First-principles data

| formula | space group | case | functional | remark | result |
|---|---|---|---|---|---|
| monoclinic ordered SnS1.5Se0.5 | P2_1/m | freestanding sheet, 2-layer-thick film | rev-vdW-DF2 | - | electron affinity 5.53 eV |
| rhombohedral AlO3Y | R32 | neutral O vacancy (next to 2 Al and 2 Y), periodic cell with 40 atoms | DFT (PBE) | - | mean outward shift of the defect site's first shell of neighbours -0.060 Å; largest shift of a host atom 0.134 Å |
| tetragonal MnS | I-4m2 | Zn atom occupying a Mn lattice site, 1 out of 16 | PET-OMat-S (machine-learned potential) | doubtful | substitution energy -0.74 eV |
| Li4Mg2AuGa | R3m | - | SevenNet-l3i5 (machine-learned potential) | - | bulk modulus 39 GPa |